DFT results

formula & space group & case & method & average distance from each atom to its closest neighbor [angstrom] & z$_{max}$ − z$_{min}$ of the slab's atomic positions [angstrom] & shortest interatomic distance d$_{min}$ [angstrom] \\
\hline
gamma-TiAl & P4/mmm & (110) surface, 8.0 Å film & PBE & 2.783 & 5.951 & 2.779 \\